Q: What does r²SCAN give for ScCoRhGa [F-43m]?
A: The Ga 4s PDOS per atom integrated over occupied states is 1.2, the mean energy of the filled gallium 4s states measured from the Fermi level is -7.17 eV, the Ga 4p PDOS per atom integrated over occupied states is 2.5 and the mean energy of the filled gallium 4p states measured from the Fermi level is -3.21 eV.

Task: estimate the r2SCAN+rVV10 result for GaSeBr7 [Pc].
Answer: nearest-neighbour Ga–Br distance 2.33 Å and nearest-neighbour Se–Br distance 2.34 Å

Task: estimate the r²SCAN result for Ca5PuS6 [C2/m].
Answer: computed VBM–CBM gap 0.00 eV

Task: estimate the r2SCAN+rVV10 shifted to the HSE06 gap result for Al2Si2O5(OH)4 [Cc].
Answer: refractive index at 589 nm for light polarized at 9° to a 1.55, real part of the refractive index for E ∥ b at 589 nm 1.56 and refractive index at 589 nm nearly normal to the ab plane 1.57
When it is measured, the refractive index is 1.56 (dickite, at 589 nm, anisotropic crystal).